Simulation summary

Crystal  Symmetry  Case  Method  Remark  Surface formation energy [J/m2]  lab value
IrNiSi₂  No. 31  (100) slab, 5.2 Å thick film  PBE  -  1.91  -
Ta4InTe4Se4  F-43m  (001) surface, 16.8 Å film  PBE  -  0.17  -
InP₃Sb₂  No. 187  (112̄0) slab, 4.6 Å thick film  PET-MAD-S 1.6 (machine-learned potential)  -  0.27  -
Au₂Cu  No. 164  (0001) slab, 13.2 Å thick film  SevenNet-0 (machine-learned potential)  -  0.52  -
AsCuSiZr  No. 129  (100) slab, 5.5 Å thick film  PBEsol  -  1.91  -
C54-titanium disilicide  -  (001) slab, 6.4 Å thick film  PBEsol  -  2.14  -
wurtzite GaP  P63mc  (11-20) surface, 3.8 Å film  WC  -  0.66  GaP (F-43m): surface energy = 1.5 J/m² (single crystal, (110) face, indentation bend fracture)
w-boron nitride  -  (112̄0) slab, 3.8 Å thick film  PBE  doubtful: it includes the strain energy of another functional's geometry  2.48  -
CuS₂Zn  No. 156  (112̄0) slab, 9.4 Å thick film  PBE  -  0.40  -
Ga3Al2P2As3  R3m  (11-20) surface, 6.0 Å film  PBE  -  0.71  -
Mo₃Si₈W  No. 71  (010) slab, 7.8 Å thick film  r²SCAN+rVV10  doubtful: it includes the strain energy of another functional's geometry  2.76  -
CSi₃  No. 42  (100) slab, 8.5 Å thick film  PBE  -  1.16  -
MoW  No. 65  (010) slab, 9.0 Å thick film  LDA  -  3.44  -
C₂SiTa  No. 156  (112̄0) slab, 9.7 Å thick film  PET-OMat-S (machine-learned potential)  -  1.78  -
ZnSnPAs  R3m  (11-20) surface, 4.1 Å film  PBEsol  doubtful: it includes the strain energy of another functional's geometry  0.51  -
CSi2  Imm2  (100) surface, 9.7 Å film  Tersoff (force field)  -  1.62  -
CdCu₂Sn  No. 187  (112̄0) slab, 4.2 Å thick film  MACE-MPA-0 (machine-learned potential)  -  0.68  -
HfZrN2  P-6m2  (11-20) surface, 6.3 Å film  PBE  doubtful: it includes the strain energy of another functional's geometry  2.50  -
rock-salt strontium oxide  No. 225  (110) slab, 9.1 Å thick film  PET-MAD-S 1.6+D3(BJ) (machine-learned potential)  -  1.56  -
tetrapalladium sulfide  No. 114  (100) slab, 7.7 Å thick film  r2SCAN  doubtful: it includes the strain energy of another functional's geometry  1.38  -
CLi₂Sr₂Te  No. 31  (100) slab, 6.2 Å thick film  PBE+D3(BJ)  doubtful: it includes the strain energy of another functional's geometry  0.47  -
MoSiSn  No. 153  (0001) slab, 11.7 Å thick film  r2SCAN  -  1.27  -
anatase (titanium dioxide)  -  (110) slab, 12.0 Å thick film  MACE-MPA-0 (machine-learned potential)  -  1.07  TiO2 (anatase, I41/amd): mean surface energy = 0.74 J/m² (anhydrous surface)
Al4As3Sb  R3m  (11-20) surface, 10.4 Å film  PET-MAD-S 1.6+D3(BJ) (machine-learned potential)  -  0.87  -